First-principles data

optPBE-vdW gives CsRb₂Au₃Bi₂ in R3̄m, #166 a computed band gap of 1.09 eV.